Calculated properties

SrTiIr in No. 129; r2SCAN; N(E) within ~0.4 eV of E_F 0.865 states/eV per atom
BeZn₄S₅ in No. 119; PET-OMAD-S (machine-learned potential); formation energy -0.9 eV per atom
ZnAs₂F₁₂ in No. 2, atomically thin sheet, layer count 1; r2SCAN+D3(BJ); electron effective mass m* 0.73 m0
TiSnS₄ in No. 17, aluminum on the tin site (Al(Sn)), on 1 of 4 sublattice sites; HSE06 (remark: doubtful); computed largest energy gap near the Fermi level 1.284 eV
RhPt3Al4 in R3, Ir substituting for Pt, 1 in 12; r2SCAN+SOC; N(E) within ~0.4 eV of E_F 0.411 states/eV per atom
V₂MoAu in No. 129; HSE06; computed VBM–CBM gap 0.0 eV
Ti₄PdS₈ in No. 119; r2SCAN; formation energy -1.4 eV per atom
PbZnSeTe in No. 156, atomically thin sheet, layer count 2; LDA (remark: doubtful); electron affinity (EA) 4.9 eV
HfPtNiIn, thin (110)-oriented layer, ≈9 Å thick, In → Cd substitution at the outermost In sites; PBEsol; mean NN distance 2.637 Å; height difference Δz between the highest and lowest atoms 7.156 Å; nearest-neighbour separation between a substitutional atom and the host film 2.805 Å
TiWB₂ in No. 26; r2SCAN; computed VBM–CBM gap 0.0 eV
Nb4SnSe8 in F-43m, (001) surface, 10.5 Å film; PET-OMAD-S (machine-learned potential); γ_surf 0.3 J m-2
HfTa₂TiSi₂ in No. 26; HSE03; average volume per atom 16 Å³/atom
Sr5Al5Sn in P-6m2, neutral Al vacancy (6-fold site), 44-atom cell; LDA; N(E) within ~0.4 eV of E_F 0.409 states/eV per atom
Sr₂Zn₅Sn₃ in No. 99; HSE06; N(E) within ~0.4 eV of E_F 0.227 states/eV per atom
AuInTe2 in I-42m, (001) surface, 20.7 Å film; HSEsol (remark: doubtful: the cell may not be fully relaxed); E_vac − E_VBM 6.1 eV
Ba₃CaF₈ in No. 139, neutral fluorine-site vacancy (V(F)), supercell size: 24 atoms; HSE06; computed largest energy gap near the Fermi level 6.509 eV; computed highest occupied to lowest unoccupied eigenvalue gap 1.012 eV; total spin magnetic moment of the cell 1 μB; largest local spin magnetic moment μ_spin 0.034 μB